Crystal	Symmetry	Case	Method	Remark	Result
a-In-Ga-O (cation ratio In:Ga = 1:2)	-	O atom (bonded to 3 In and 1 Ga; 3.11 Å from the defect) at interstitial H (charge -1; as H on metal; nearest metals Ga at 1.5 Å, In at 3.0 Å, In at 3.0 Å, Ga at 3.1 Å and Ga at 3.2 Å)	r2SCAN	such values missed their lab check; a learned potential made the glass; usually not the lowest form at this charge	electric quadrupole coupling constant C_Q of the O-17 nucleus 1.64 MHz; EFG asymmetry parameter η 0.80
InGaZnO4 (amorphous, quench rate = 3 K/ps)	-	O atom (bonded to 1 In, 2 Ga and 1 Zn; 2.52 Å from the defect) at an O vacancy holding one H (charge +1; as H on metal; the missing O was bonded to 1 In, 1 Ga and 2 Zn; nearest metals Zn at 1.7 Å, Zn at 1.8 Å, Ga at 2.1 Å, In at 3.0 Å and Zn at 3.2 Å)	HSE06 on r2SCAN geometries	such values missed their lab check; a learned potential made the glass; includes a lasting rearrangement of the glass	electric quadrupole coupling constant C_Q of the O-17 nucleus -2.90 MHz
polar orthorhombic (Pca21) HfO2 with Lu on 3.12% of the cation sites and Ta on 3.12% of the cation sites	-	stress-free, one quasi-random Hf30LuTaO64 cell	r2SCAN+rVV10	-	mean BEC of Lu 3.92 e; mean BEC of Hf 5.21 e; mean BEC of Ta 6.20 e; mean BEC of O -2.60 e
CH2C(O)CHC(C)O* → CH2C(O)CHCO* + C* on Ru(10-11)	-	-	RPBE//rev-vdW-DF2	not checked against measurements	reaction energy with each species adsorbed separately -0.88 eV
niobium selenide Nb3Se4	P6_3/m, No. 176	r2SCAN structure	r2SCAN with spin–orbit coupling + Boltzmann transport with a constant mean free path	the same calculation in r2SCAN missed its lab check; the mean Hall coefficient's sign depends on the scattering that is assumed; so anisotropic that a polycrystal's value can lie far from the mean	ordinary Hall coefficient for B ∥ a and ωcτ ≪ 1 at 295 K (RH < 0 for electrons) -0.624 ×10⁻¹⁰ m³/C; ordinary Hall coefficient R0 in the low-field limit (T = 295 K, H ∥ c, negative for electrons) -64.2 ×10⁻¹⁰ m³/C; directionally averaged low-field Hall coefficient R0 at T = 295 K -21.8 ×10⁻¹⁰ m³/C
free-standing brookite TiO2(210) slab with 3 cation layers	-	indexed on a 9.2 × 5.4 × 5.1 Å cell, bare	one-shot HSE06 on r2SCAN+rVV10 orbitals and geometries	this method missed its lab check; the k-mesh can miss a band edge	IE from the bulk valence band edge (two-face mean) 8.21 eV
gas-phase reaction GaH2(OMe) → GaH2 + OMe	-	-	PBE0-D3(BJ)	not checked against measurements	enthalpy of bond dissociation at 298 K 371.3 kJ mol⁻¹; reaction entropy ΔSr (298 K, 1 bar) 155 J/(mol K)
a-In-Ga-O (cation ratio In:Ga = 3:1)	-	O atom (bonded to 3 In at 2.07 to 2.17 Å), defect-free, quenched sample 4	LAK on r2SCAN geometries	such values missed their lab check; a learned potential made the glass	electric quadrupole coupling constant C_Q of the O-17 nucleus 4.61 MHz
aluminum on the gallium site near the interface of a-Al2O3 on a-InGaZnO4	-	2.2 Å into the amorphous InGaZnO4 from interface 1	HSE06	one site in one model; includes a wider rearrangement of the stack; this method missed its lab check	E(+2/0) − EV, with EV of amorphous InGaZnO4 1.39 eV
sodium copper antimonide NaCu4Sb2	R-3m, No. 166	r2SCAN structure	r2SCAN + Boltzmann transport with a constant relaxation time	this method missed its lab check on Hall coefficients for a constant mean free path; the mean Hall coefficient's sign depends on the scattering that is assumed; so anisotropic that a polycrystal's value can lie far from the mean; numerically unsure, as it hardly conducts in one direction	ordinary Hall coefficient for B ∥ a and ωcτ ≪ 1 at 295 K (RH < 0 for electrons) -3.75 ×10⁻¹⁰ m³/C; ordinary Hall coefficient R0 in the low-field limit (T = 295 K, H ∥ c, negative for electrons) 4.14 ×10⁻¹⁰ m³/C; directionally averaged low-field Hall coefficient R0 at T = 295 K -1.12 ×10⁻¹⁰ m³/C
a free-standing (101) film of 6 cation layers cut from tetragonal (P42/nmc) HfO2	-	indexed on a 3.6 × 3.6 × 5.2 Å cell, with 2 H2O taken up on each face per 45 Å² cell	r2SCAN+rVV10	not checked against measurements	excess energy over the bulk monoclinic (P21/c) polymorph and free H2O molecules at 0 K 222.1 meV per cation; polymorph energy of the bulk from which the slab was cut, measured from the monoclinic (P21/c) bulk 127.8 meV per cation
amorphous In-Zn oxide (In:Zn = 5:1)	-	O atom (bonded to 4 In; to 3 In without the defect; 2.73 Å from the defect) at an O vacancy (charge 0; the missing O was bonded to 4 In; nearest metals In at 1.8 Å, In at 2.0 Å, In at 2.8 Å, In at 2.8 Å and In at 3.7 Å)	r2SCAN	not checked against measurements; a learned potential made the glass; the structure isn't a minimum in HSE06; it may ionize in a larger cell; includes a lasting rearrangement of the glass; with the core hole its sign may differ	initial-state ΔBE(O 1s) vs. the O mean in the defect-free film -0.43 eV; ΔEB(O 1s, initial state) with respect to the same site in the defect-free cell 0.03 eV
XeF2 on amorphous Al2O3 with 7.2 OH/nm²	-	coverage 0.90 per nm², reacted: split into Xe (unbound) and 2 × F (on Al), 2 Xe-F bonds opened	RPBE-D3//r2SCAN+rVV10	not checked against measurements; one small patch, and a learned potential made the glass; the surface is metastable, as it has a lower form; other products may be lower	reactive adsorption energy relative to the gas-phase molecule (negative = exothermic) -1.69 eV
He + Na system (two neutral atoms in free space)	-	lowest electronic state found, positive if the Na end is positive	scalar-relativistic r2SCAN	-	dipole moment at R = 0.05 Å -0.06 D; dipole moment at R = 0.07 Å -0.04 D; dipole moment at R = 0.1 Å 0.03 D; dipole moment at R = 0.125 Å 0.02 D; dipole moment at R = 0.15 Å -0.06 D; dipole moment at R = 0.2 Å -0.33 D
amorphous indium gallium zinc oxide with an atomic ratio of In:Ga:Zn = 2:1:1	-	In atom (bonded to 4 O; to 5 O without the defect; 2.65 Å from the defect) at an O vacancy holding one H (charge +1; as H on metal; the missing O was bonded to 3 In and 1 Ga; nearest metals In at 2.0 Å, Ga at 2.0 Å, In at 2.7 Å, In at 3.3 Å and Ga at 3.6 Å)	r2SCAN	such values missed their lab check, which had only other elements; a learned potential made the glass	¹¹⁵In nuclear quadrupole coupling constant (C_Q) 345 MHz; EFG asymmetry parameter η 0.64
vacuum-separated Hf0.5Zr0.5O2 (001) slab containing 6 cation planes and constructed from the non-centrosymmetric orthorhombic structure (space group Pca2_1)	-	polar axis c, Hf and Zr in alternate planes, 1×2 cell, with 1 × (F⁻ added on the positive face and O replaced by F on the negative face) per 53 Å² cell	r2SCAN+rVV10	not checked against measurements	polymorph energy of the bulk from which the slab was cut, measured from the monoclinic (P21/c) bulk 39.3 meV per cation; electron potential energy in vacuum outside the positive polar surface minus that outside the negative one -0.10 eV